DFT results

Compound & Case & Functional & Remark & Result \\
\hline
amorphous In-Zn oxide (In:Zn = 2:1) & O atom (bonded to 3 In; 3.64 Å from the defect) at interstitial H (charge +1; as a hydroxyl; nearest metals Zn at 2.4 Å, In at 2.6 Å, In at 2.8 Å, In at 2.9 Å and In at 3.0 Å) & r2SCAN & such values missed their lab check; a learned potential made the glass; the structure isn't a minimum in HSE06 & quadrupole coupling C_Q of ¹⁷O 5.67 MHz; field-gradient asymmetry η 0.38 \\
amorphous InZnO_x (In/Zn = 5/1) & O atom (bonded to 3 In and 1 Zn; 3.57 Å from the defect) at an O vacancy (charge +2; the missing O was bonded to 2 In and 1 Zn; nearest metals Zn at 2.3 Å, In at 2.3 Å, In at 2.5 Å, Zn at 3.0 Å and Zn at 3.1 Å) & LAK on r²SCAN geometries & such values missed their lab check; a learned potential made the glass; the sign means little, as η is near 1 & quadrupole coupling C_Q of ¹⁷O -2.98 MHz \\
amorphous In-Ga-Zn oxide (In:Ga:Zn = 1:3:6) & O atom (bonded to 1 In, 2 Ga and 1 Zn; 3.68 Å from the defect) at an O vacancy holding one H (charge +1; as H on metal; the missing O was bonded to 3 In and 1 Zn; nearest metals In at 2.2 Å, In at 2.5 Å, Zn at 2.5 Å, In at 2.5 Å and In at 3.0 Å) & r2SCAN & such values missed their lab check; a learned potential made the glass; the sign means little, as η is near 1 & quadrupole coupling C_Q of ¹⁷O 1.81 MHz; field-gradient asymmetry η 0.98 \\
amorphous InZnO_x (In/Zn = 1/2) & O atom (bonded to 3 In and 1 Zn at 1.97 to 2.28 Å), no defects, quench #6 & r2SCAN & such values missed their lab check; a learned potential made the glass & quadrupole coupling C_Q of ¹⁷O -2.18 MHz; field-gradient asymmetry η 0.76 \\
non-crystalline In–Ga–Zn oxide with [In]:[Ga]:[Zn] = 3:2:1 & O atom (bonded to 1 In and 2 Ga; 3.16 Å from the defect) at an O vacancy holding one H (charge +1; as H on metal; the missing O was bonded to 1 In, 1 Ga and 1 Zn; nearest metals Ga at 1.8 Å, Zn at 1.9 Å, In at 2.3 Å, Ga at 3.2 Å and Ga at 3.5 Å) & LAK on r²SCAN geometries & such values missed their lab check; a learned potential made the glass & quadrupole coupling C_Q of ¹⁷O 4.42 MHz \\
In₂O₃ with an amorphous structure & O atom (bonded to 4 In; to 3 In without the defect; 3.67 Å from the defect) at an O vacancy (charge 0; the missing O was bonded to 3 In; nearest metals In at 1.9 Å, In at 2.0 Å, In at 2.3 Å, In at 2.5 Å and In at 3.4 Å) & LAK on r²SCAN geometries & such values missed their lab check; a learned potential made the glass; it may ionize in a larger cell; includes a lasting rearrangement of the glass & quadrupole coupling C_Q of ¹⁷O -1.60 MHz \\
amorphous In-Ga-Zn oxide (In:Ga:Zn = 10:1:1) & O atom (bonded to 4 In at 2.07 to 2.24 Å), defect-free, quenched sample 7 & r2SCAN & such values missed their lab check; a learned potential made the glass & quadrupole coupling C_Q of ¹⁷O 2.20 MHz; field-gradient asymmetry η 0.63 \\
amorphous InGaO_x (In/Ga = 1/2) & O atom (bonded to 3 Ga; 3.38 Å from the defect) at an O vacancy (charge +2; the missing O was bonded to 3 Ga; nearest metals Ga at 1.8 Å, Ga at 2.1 Å, Ga at 2.8 Å, In at 3.1 Å and Ga at 3.5 Å) & r2SCAN & such values missed their lab check; a learned potential made the glass & quadrupole coupling C_Q of ¹⁷O 6.19 MHz; field-gradient asymmetry η 0.37 \\
amorphous GaZnO_x (Ga/Zn = 1/1) & O atom (bonded to 2 Ga and 1 Zn; to 2 Ga and 2 Zn without the defect; 2.70 Å from the defect) at an O vacancy (charge +2; the missing O was bonded to 2 Ga and 1 Zn; nearest metals Ga at 2.0 Å, Ga at 2.4 Å, Zn at 2.7 Å, Ga at 3.5 Å and Ga at 3.7 Å) & r2SCAN & such values missed their lab check; a learned potential made the glass & quadrupole coupling C_Q of ¹⁷O 5.01 MHz; field-gradient asymmetry η 0.80 \\
amorphous InGaO_x (In/Ga = 2/1) & O atom (bonded to 3 In at 2.12 to 2.18 Å), no defects, quench #8 & r2SCAN & such values missed their lab check; a learned potential made the glass; the sign means little, as η is near 1 & quadrupole coupling C_Q of ¹⁷O -4.84 MHz; field-gradient asymmetry η 0.99 \\
non-crystalline In–Ga–Zn oxide with [In]:[Ga]:[Zn] = 1:1:2 & O atom (bonded to 1 In and 3 Zn; 3.11 Å from the defect) at an O vacancy holding two H (charge +2; as one H on metal and a hydroxyl; the missing O was bonded to 1 In, 1 Ga and 2 Zn; nearest metals Zn at 2.0 Å, Zn at 2.0 Å, In at 2.2 Å, Ga at 2.4 Å and Zn at 3.4 Å) & r2SCAN & such values missed their lab check; a learned potential made the glass & quadrupole coupling C_Q of ¹⁷O 4.21 MHz; field-gradient asymmetry η 0.21 \\
non-crystalline In–Ga–Zn oxide with [In]:[Ga]:[Zn] = 2:1:3 & O atom (bonded to 2 In and 1 Zn; to 3 In and 1 Zn without the defect; 3.31 Å from the defect) at an O vacancy holding one H (charge -1; as H on metal; the missing O was bonded to 2 In and 2 Zn; nearest metals Zn at 1.7 Å, In at 1.8 Å, Zn at 2.0 Å, In at 2.4 Å and In at 3.5 Å) & HSE06 on r²SCAN geometries & such values missed their lab check; a learned potential made the glass; it may ionize in a larger cell; metals trap two of the electrons, and in HSE06 such forms are almost never as stable as charge +1 & quadrupole coupling C_Q of ¹⁷O 5.82 MHz \\
amorphous InGaO_x (In/Ga = 3/1) & O atom (bonded to 2 In and 1 Ga; 3.22 Å from the defect) at interstitial H (charge +1; as a hydroxyl; nearest metals In at 2.4 Å, In at 2.6 Å, In at 2.6 Å, In at 2.8 Å and In at 2.9 Å) & HSE06 on r²SCAN geometries & such values missed their lab check; a learned potential made the glass & quadrupole coupling C_Q of ¹⁷O 5.12 MHz \\
amorphous Ga2O3 & O atom (bonded to 4 Ga; 2.47 Å from the defect) at an O vacancy with one H 2.9 Å away (charge -1; as H on metal; the missing O was bonded to 3 Ga; the metals nearest to the vacant site are Ga at 1.3 Å, Ga at 1.6 Å, Ga at 2.6 Å, Ga at 3.5 Å and Ga at 3.5 Å) & LAK on r²SCAN geometries & such values missed their lab check; a learned potential made the glass; metals trap two of the electrons & quadrupole coupling C_Q of ¹⁷O -1.70 MHz \\
non-crystalline In–Ga–Zn oxide with [In]:[Ga]:[Zn] = 1:2:1 & O atom (bonded to 2 Ga and 2 Zn; 2.89 Å from the defect) at an O vacancy with one H 3.9 Å away (charge -1; as H on metal; the missing O was bonded to 2 Ga and 1 Zn; the metals nearest to the vacant site are Ga at 1.3 Å, Ga at 2.1 Å, In at 2.1 Å, Ga at 3.3 Å and Ga at 3.4 Å) & LAK on r²SCAN geometries & such values missed their lab check; a learned potential made the glass; metals trap two of the electrons, and in HSE06 such forms are almost never as stable as charge +1; the sign means little, as η is near 1 & quadrupole coupling C_Q of ¹⁷O 2.51 MHz \\
amorphous InGaZnO4 & O atom (bonded to 2 In, 1 Ga and 1 Zn; 2.53 Å from the defect) at an O vacancy holding one H (charge -1; as H on metal; the missing O was bonded to 2 In and 1 Zn; nearest metals In at 1.8 Å, In at 1.9 Å, Zn at 2.2 Å, Ga at 2.8 Å and Ga at 3.0 Å) & LAK on r²SCAN geometries & such values missed their lab check; a learned potential made the glass; the structure isn't a minimum in HSE06; it may ionize in a larger cell; metals trap two of the electrons, and in HSE06 such forms are almost never as stable as charge +1 & quadrupole coupling C_Q of ¹⁷O 2.87 MHz \\
non-crystalline In–Ga–Zn oxide with [In]:[Ga]:[Zn] = 5:1:6 & O atom (bonded to 1 In, 1 Ga and 2 Zn; 3.51 Å from the defect) at interstitial H (charge -1; as a hydroxyl; nearest metals Zn at 2.6 Å, In at 2.7 Å, Ga at 2.8 Å, In at 2.9 Å and In at 2.9 Å) & HSE06 on r²SCAN geometries & such values missed their lab check; a learned potential made the glass; it may ionize in a larger cell; metals trap two of the electrons, and in HSE06 such forms are almost never as stable as charge +1 & quadrupole coupling C_Q of ¹⁷O -4.95 MHz \\
amorphous InGaO_x (In/Ga = 1/5) & O atom (bonded to 1 In and 2 Ga at 1.84 to 2.13 Å), no defects, quench #5 & HSE06 on r²SCAN geometries & such values missed their lab check; a learned potential made the glass & quadrupole coupling C_Q of ¹⁷O 5.82 MHz \\
non-crystalline In–Ga–Zn oxide with [In]:[Ga]:[Zn] = 1:4:1 & O atom (bonded to 3 Ga at 1.85 to 2.09 Å) (the higher in coupling of 2 such), no defects, quench #8 & HSE06 on r²SCAN geometries & such values missed their lab check; a learned potential made the glass & quadrupole coupling C_Q of ¹⁷O 4.49 MHz \\
amorphous In-Ga-Zn oxide (In:Ga:Zn = 2:1:1) & O atom (bonded to 3 In; 3.10 Å from the defect) at an O vacancy holding one H (charge -1; as H on metal; the missing O was bonded to 2 In and 1 Ga; nearest metals In at 2.0 Å, In at 2.1 Å, Ga at 2.1 Å, Zn at 2.7 Å and Zn at 3.2 Å) & r2SCAN & such values missed their lab check; a learned potential made the glass; it may ionize in a larger cell; metals trap two of the electrons, and in HSE06 such forms are almost never as stable as charge +1 & quadrupole coupling C_Q of ¹⁷O 5.33 MHz; field-gradient asymmetry η 0.05 \\
amorphous GaZnO_x (Ga/Zn = 1/2) & O atom (bonded to 2 Ga and 1 Zn; 3.45 Å from the defect) at an O vacancy with one H 4.0 Å away (charge -1; as H on metal; the missing O was bonded to 1 Ga and 2 Zn; the metals nearest to the vacant site are Zn at 1.4 Å, Zn at 1.7 Å, Ga at 2.1 Å, Ga at 3.1 Å and Zn at 3.2 Å) & LAK on r²SCAN geometries & such values missed their lab check; a learned potential made the glass; metals trap two of the electrons, and in HSE06 such forms are almost never as stable as charge +1 & quadrupole coupling C_Q of ¹⁷O 4.88 MHz \\
non-crystalline In–Ga–Zn oxide with [In]:[Ga]:[Zn] = 5:1:3 & O atom (bonded to 3 In and 1 Zn; 2.53 Å from the defect) at an O vacancy holding two H (charge +2; as one H on metal and a hydroxyl; the missing O was bonded to 2 In and 2 Zn; nearest metals In at 1.9 Å, Zn at 2.1 Å, Zn at 2.2 Å, In at 2.6 Å and Zn at 3.7 Å) & HSE06 on r²SCAN geometries & such values missed their lab check; a learned potential made the glass & quadrupole coupling C_Q of ¹⁷O -2.20 MHz \\
amorphous In-Zn oxide (In:Zn = 1:3) & O atom (bonded to 2 In and 2 Zn at 1.92 to 2.28 Å), defect-free, quenched sample 6 & HSE06 on r²SCAN geometries & such values missed their lab check; a learned potential made the glass & quadrupole coupling C_Q of ¹⁷O -2.59 MHz \\
amorphous GaZnO_x (Ga/Zn = 5/1) & O atom (bonded to 2 Ga and 1 Zn; 2.89 Å from the defect) at an O vacancy holding two H (charge +2; as one H on metal and a hydroxyl; the missing O was bonded to 3 Ga; nearest metals Ga at 1.9 Å, Ga at 2.0 Å, Ga at 2.1 Å, Zn at 3.0 Å and Ga at 3.1 Å) & r2SCAN & such values missed their lab check; a learned potential made the glass & quadrupole coupling C_Q of ¹⁷O 6.33 MHz; field-gradient asymmetry η 0.54 \\
non-crystalline In–Ga–Zn oxide with [In]:[Ga]:[Zn] = 2:3:1 & O atom (bonded to 2 In, 1 Ga and 1 Zn at 1.88 to 2.23 Å), no defects, quench #5 & r2SCAN & such values missed their lab check; a learned potential made the glass & quadrupole coupling C_Q of ¹⁷O 4.54 MHz; field-gradient asymmetry η 0.53 \\
amorphous GaZnO_x (Ga/Zn = 2/1) & O atom (bonded to 3 Ga; 2.80 Å from the defect) at an O vacancy (charge +2; the missing O was bonded to 2 Ga and 1 Zn; nearest metals Zn at 2.2 Å, Ga at 2.9 Å, Ga at 3.4 Å, Ga at 3.4 Å and Zn at 3.4 Å) & HSE06 on r²SCAN geometries & such values missed their lab check; a learned potential made the glass; includes a lasting rearrangement of the glass & quadrupole coupling C_Q of ¹⁷O 5.78 MHz \\
amorphous Ga-Zn oxide (Ga:Zn = 1:5) & O atom (bonded to 4 Zn at 1.93 to 2.09 Å), defect-free, quenched sample 7 & HSE06 on r²SCAN geometries & such values missed their lab check; a learned potential made the glass & quadrupole coupling C_Q of ¹⁷O 2.51 MHz \\
amorphous In-Ga oxide (In:Ga = 1:1) & O atom (bonded to 2 In and 2 Ga; 3.74 Å from the defect) at an O vacancy (charge 0; the missing O was bonded to 3 In and 1 Ga; nearest metals Ga at 1.6 Å, In at 2.1 Å, In at 2.6 Å, In at 2.6 Å and Ga at 3.6 Å) & LAK on r²SCAN geometries & such values missed their lab check; a learned potential made the glass & quadrupole coupling C_Q of ¹⁷O 2.45 MHz \\
non-crystalline In–Ga–Zn oxide with [In]:[Ga]:[Zn] = 2:1:2 & O atom (bonded to 1 In and 2 Ga; to 2 In and 2 Ga without the defect; 3.16 Å from the defect) at an O vacancy (charge +2; the missing O was bonded to 1 In, 1 Ga and 1 Zn; nearest metals Ga at 1.9 Å, Zn at 2.0 Å, In at 2.6 Å, Ga at 3.3 Å and Ga at 3.3 Å) & LAK on r²SCAN geometries & such values missed their lab check; a learned potential made the glass; includes a lasting rearrangement of the glass & quadrupole coupling C_Q of ¹⁷O 4.94 MHz \\
non-crystalline In–Ga–Zn oxide with [In]:[Ga]:[Zn] = 3:1:1 & O atom (neighbours Ga at 1.84 Å (which has 4 O), Ga at 1.98 Å (5 O), In at 2.14 Å (6 O); 2.47 Å from the defect) at interstitial H (charge -1; as H on metal; nearest metals Ga at 1.8 Å, In at 1.9 Å, Zn at 3.0 Å, In at 3.4 Å and In at 3.4 Å) & HSE06 on r²SCAN geometries & such values missed their lab check; a learned potential made the glass; usually not the lowest form at this charge & quadrupole coupling C_Q of ¹⁷O 3.64 MHz; field-gradient asymmetry η 0.65 \\